DFT results

indium arsenide (InAs), Mg at the In position (MgIn), q = -1, no scattering by free electrons or holes by r2SCAN + T-matrix and Boltzmann transport (remark: this method missed its lab check on dopants that give free carriers; the defect's scattering is probably a little low; the change in the bonds probably reaches beyond the atoms calculated; the host's gap nearly or wholly closes in this functional) → κ<sub>ph</sub> (T = 300 K, n<sub>def</sub> = 1 × 10¹⁷ cm⁻³) 24.2 W m⁻¹ K⁻¹, κ<sub>ph</sub> (T = 300 K, n<sub>def</sub> = 1 × 10¹⁸ cm⁻³) 24.1 W m⁻¹ K⁻¹, lattice thermal conductivity (LTC) with 1 × 10^19 defects/cm^3 at T = 300 K 23.0 W m⁻¹ K⁻¹, 300 K lattice thermal conductivity at a defect density of 1E20 cm-3 17.6 W m⁻¹ K⁻¹, phonon thermal conductivity at 300 K and a defect density of 1 × 10²¹ cm⁻³ 8.35 W m⁻¹ K⁻¹
4H-silicon carbide, Al at the C position (AlC), 4H, hex. C site, net charge -1, excl. free-carrier scattering, orientation avg. by HSE06 (partly with r2SCAN force constants) + T-matrix and Boltzmann transport (remark: the same calculation in r2SCAN missed its lab check on dopants that give free carriers; the defect's scattering is probably a little low; from a small supercell, whose images affect the defect strongly) → κ<sub>ph</sub> (T = 300 K, n<sub>def</sub> = 1 × 10¹⁷ cm⁻³) 470 W m⁻¹ K⁻¹, κ<sub>ph</sub> (T = 300 K, n<sub>def</sub> = 1 × 10¹⁸ cm⁻³) 456 W m⁻¹ K⁻¹, lattice thermal conductivity (LTC) with 1 × 10^19 defects/cm^3 at T = 300 K 376 W m⁻¹ K⁻¹, 300 K lattice thermal conductivity at a defect density of 1E20 cm-3 215 W m⁻¹ K⁻¹
diamond (carbon), substitutional N (NC), defect charge -1, concentration 1e20 cm⁻³, carrier-phonon scattering not included by PBEsol (partly with r2SCAN force constants) + T-matrix and Boltzmann transport (remark: the same calculation in r2SCAN missed its lab check on dopants that give free carriers; from a small supercell, whose images affect the defect strongly) → lattice thermal conductivity at 300 K with defect scattering from the mass difference only 2220 W m⁻¹ K⁻¹, phonon thermal conductivity at 300 K with defect-induced force-constant changes but no mass difference 969 W m⁻¹ K⁻¹
aluminum nitride (AlN), Be at the Al position (BeAl), direction-averaged, q = -1, n<sub>def</sub> = 1e20 cm⁻³, carrier-phonon scattering not included by PBEsol (partly with r2SCAN force constants) + T-matrix and Boltzmann transport (remark: the same calculation in r2SCAN missed its lab check on dopants that give free carriers) → lattice thermal conductivity at 300 K with defect scattering from the mass difference only 264 W m⁻¹ K⁻¹
indium phosphide (InP), F at the P position (FP), charge-neutral defect, F relaxed from the lattice site to an interstitial-like position next to a vacancy by r2SCAN + T-matrix and Boltzmann transport (remark: this method missed its lab check; rough, as it's largely extrapolated to long waves; rough, as an atom is too loosely held to be harmonic) → phonon thermal conductivity at 300 K and a defect density of 1 × 10²¹ cm⁻³ 5.66 W m⁻¹ K⁻¹
tetragonal germanium dioxide, Al at the Ge position (AlGe), direction-averaged, q = -1, n<sub>def</sub> = 1e20 cm⁻³, carrier-phonon scattering not included by HSE06 (partly with r2SCAN force constants) + T-matrix and Boltzmann transport (remark: the same calculation in r2SCAN missed its lab check on dopants that give free carriers; the defect's scattering is probably a little low) → κ<sub>L</sub> (300 K, boundary MFP 20 nm) 14.3 W m⁻¹ K⁻¹, κ<sub>L</sub> (300 K, boundary MFP 100 nm) 25.7 W m⁻¹ K⁻¹, κ<sub>L</sub> (300 K, boundary MFP 1000 nm) 39.5 W m⁻¹ K⁻¹
diamond-cubic Ge [Fd-3m], Rh on Ge's site, charge -1, no free-carrier scattering, 1e20 defects/cm³ by PBEsol (partly with r2SCAN force constants) + T-matrix and Boltzmann transport (remark: the same calculation in r2SCAN missed its lab check on dopants that give free carriers; rough, as its electronic state depends on the k-points; the host's gap nearly or wholly closes in this functional; the force constants are rough; sensitive to a small gap between the defect's levels) → lattice thermal conductivity at 300 K with defect scattering from the mass difference only 47.2 W m⁻¹ K⁻¹, phonon thermal conductivity at 300 K with defect-induced force-constant changes but no mass difference 17.9 W m⁻¹ K⁻¹
zinc-blende boron arsenide, La at the B position (LaB), neutral, La relaxed off-center by r2SCAN + T-matrix and Boltzmann transport (remark: this method missed its lab check; rough, as an atom is too loosely held to be harmonic; its structure depends on the supercell's size) → κ<sub>ph</sub> (T = 300 K, n<sub>def</sub> = 1 × 10¹⁷ cm⁻³) 1400 W m⁻¹ K⁻¹, κ<sub>ph</sub> (T = 300 K, n<sub>def</sub> = 1 × 10¹⁸ cm⁻³) 1050 W m⁻¹ K⁻¹, lattice thermal conductivity (LTC) with 1 × 10^19 defects/cm^3 at T = 300 K 355 W m⁻¹ K⁻¹, 300 K lattice thermal conductivity at a defect density of 1E20 cm-3 73.4 W m⁻¹ K⁻¹
zinc-blende GaAs [F-43m], K on Ga's site, charge -2, K relaxed off the site, no free-carrier scattering, 1e20 defects/cm³ by r2SCAN + T-matrix and Boltzmann transport (remark: this method missed its lab check on dopants that give free carriers; rough, as an atom is too loosely held to be harmonic) → lattice thermal conductivity at 300 K with defect scattering from the mass difference only 39.3 W m⁻¹ K⁻¹
bixbyite indium oxide, P at the In position (PIn), In position of site symmetry C2, defect charge +2, defect density 1E20/cm³, electron-phonon scattering not included by PBEsol (partly with r2SCAN force constants) + T-matrix and Boltzmann transport (remark: the same calculation in r2SCAN missed its lab check on dopants that give free carriers; the defect's scattering is probably a little low) → phonon thermal conductivity at 300 K with defect-induced force-constant changes but no mass difference 7.82 W m⁻¹ K⁻¹
monoclinic ZrO2 [P21/c], Mg on Zr's site, charge -2, no free-carrier scattering, 1e20 defects/cm³, averaged over directions by HSE06 (partly with r2SCAN force constants) + T-matrix and Boltzmann transport (remark: the same calculation in r2SCAN missed its lab check on dopants that give free carriers; the host's anharmonic force constants fit less well than usual) → lattice thermal conductivity at 300 K with defect scattering from the mass difference only 10.8 W m⁻¹ K⁻¹
aluminum antimonide (AlSb), P at the Sb position (PSb), charge-neutral by HSE06 (partly with r2SCAN force constants) + T-matrix and Boltzmann transport (remark: the same calculation in r2SCAN missed its lab check) → κ<sub>ph</sub> (T = 300 K, n<sub>def</sub> = 1 × 10¹⁷ cm⁻³) 68.4 W m⁻¹ K⁻¹, κ<sub>ph</sub> (T = 300 K, n<sub>def</sub> = 1 × 10¹⁸ cm⁻³) 66.7 W m⁻¹ K⁻¹, lattice thermal conductivity (LTC) with 1 × 10^19 defects/cm^3 at T = 300 K 56.2 W m⁻¹ K⁻¹, 300 K lattice thermal conductivity at a defect density of 1E20 cm-3 33.0 W m⁻¹ K⁻¹, phonon thermal conductivity at 300 K and a defect density of 1 × 10²¹ cm⁻³ 13.0 W m⁻¹ K⁻¹
diamond cubic Si [Fd-3m], Mn on Si's site, neutral, 3 unpaired electrons by PBEsol (partly with r2SCAN force constants) + T-matrix and Boltzmann transport (remark: the same calculation in r2SCAN missed its lab check; leaves out scattering by the defect's spin or reorientation; rough, as it's largely extrapolated to long waves; rough, as its electronic state depends on the k-points; rough, as an atom is too loosely held to be harmonic) → phonon thermal conductivity at 300 K and a defect density of 1 × 10²¹ cm⁻³ 5.66 W m⁻¹ K⁻¹
indium gallium zinc oxide (ZnInGaO<sub>4</sub>) [R3m], Sc at the Zn position (ScZn), ordered structure, +1 charge state, defect concentration 1×10²⁰ cm⁻³, electron-phonon scattering neglected by PBEsol (partly with r2SCAN force constants) + T-matrix and Boltzmann transport (remark: the same calculation in r2SCAN missed its lab check on dopants that give free carriers; the defect's scattering is probably a little low; the real, disordered material conducts heat much less well) → in-plane (⊥ c) lattice thermal conductivity at 300 K 24.2 W m⁻¹ K⁻¹, κ<sub>ph</sub>(300 K) along c 18.1 W m⁻¹ K⁻¹
zinc-blende GeSi [F-43m], Ta on Si's site, ordered model, charge +1, Ta relaxed off the site, like an interstitial beside a vacancy, no free-carrier scattering by HSE06 (partly with r2SCAN force constants) + T-matrix and Boltzmann transport (remark: the same calculation in r2SCAN missed its lab check on dopants that give free carriers; rough, as it's largely extrapolated to long waves; from a small supercell, whose images affect the defect strongly; the real, disordered material conducts heat much less well) → phonon thermal conductivity at 300 K and a defect density of 1 × 10²¹ cm⁻³ 10.3 W m⁻¹ K⁻¹
α-alumina, As at the Al position (AsAl), charge state 0, orientational average by HSE06 (partly with r2SCAN force constants) + T-matrix and Boltzmann transport (remark: the same calculation in r2SCAN missed its lab check) → κ<sub>ph</sub> (T = 300 K, n<sub>def</sub> = 1 × 10¹⁷ cm⁻³) 37.3 W m⁻¹ K⁻¹, κ<sub>ph</sub> (T = 300 K, n<sub>def</sub> = 1 × 10¹⁸ cm⁻³) 37.1 W m⁻¹ K⁻¹, lattice thermal conductivity (LTC) with 1 × 10^19 defects/cm^3 at T = 300 K 35.7 W m⁻¹ K⁻¹, 300 K lattice thermal conductivity at a defect density of 1E20 cm-3 28.0 W m⁻¹ K⁻¹, phonon thermal conductivity at 300 K and a defect density of 1 × 10²¹ cm⁻³ 14.6 W m⁻¹ K⁻¹